Computed values

Zr2PdLi3Al2 (space group P3m1)
functional: HSE06
computed electronic band gap: 0.0 eV